{"formula": "WC", "sg": "P-6m2", "case": "free-standing 1.28 nm thick (0001) film, 9-atomic-layer slab, W termination on both surfaces, ordered H overlayer adsorbed on the upper one at a coverage of 6.8 atoms/nm²", "xc": "RPBE on rescaled r2SCAN geometries", "remark": "this method missed its lab check on elements' work functions", "mean work function φ (upper and lower surfaces) [eV]": 4.50}
{"formula": "thermal ALD of Ir on Ir(111) from IrCl3, then (CH3)2NNH2", "case": "doses: 10 Pa for 2 s then 100 Pa for 10 s, with 5 s purges", "xc": "a mean-field microkinetic model on RPBE//rev-vdW-DF2 (worse than guessing on published processes)", "remark": "this model missed its lab check; unlimited, CVD-like growth from an endless supply of gas, with solid C favoured", "net Ir deposition per ALD cycle at 300 °C [atoms/nm²]": 12}